DFT results

Q: What does PBEsol give for KYSO (P2/m) (remark: doubtful: the cell and its end members may not have kept one structure)?
A: The energy of mixing ΔE_mix (reference states: KYS2 and KYO2, both in space group R-3m) is 143.9 meV per atom.